According to DFT-r2SCAN, Al diffusion in bulk Ru (remark: this method missed its lab check) has a migration energy of the substitutional aluminum–ruthenium vacancy complex of 2.12 eV.